We ran r²SCAN, of the electrons alone, at long wavelengths on TlRb3F6 [Fm-3m] and found that its n is 1.445 and its double refraction is 0.000.

When Pa3BiY2O12 [Cmmm] is calculated with r²SCAN, of the electrons alone, at long wavelengths, the n is 2.340 and the double refraction is 0.050.

We ran r²SCAN, of the electrons alone, at long wavelengths on LaB3N4 [P-6m2] and found that its n is 2.233 and its double refraction is 0.156.

We ran r²SCAN, of the electrons alone, at long wavelengths on sodium hexafluoroantimonate [R-3] and found that its n is 1.364 and its double refraction is 0.003.